MgCdZn2O4 [R3m] / SCAN / calculated VBM–CBM gap 0.88 eV
orthorhombic Ni-Ag-Sn compound Ni3Ag3Sn2 [Pmm2, #25] / MACE-MPA-0 (machine-learned potential) / lowest Γ-point phonon frequency excluding acoustic modes (imaginary reported as negative) 50.19 cm^-1
rhombohedral ordered Cd0.25Hg0.75Se0.125S0.125Te0.75 [R3m, #160] / PET-OMat-S (machine-learned potential) / enthalpy of formation -0.23 eV per atom
rhombohedral SrAl2ZrO6 (strontium aluminum zirconium oxide) [R32, #155] / PBEsol / density ρ 5.357 g/cm3 / average nearest-neighbor distance 1.956 Å / lattice constant a 5.262 Å / unit-cell edge length c 12.75 Å / mean distance between the aluminum site and the 6 closest atoms 1.906 Å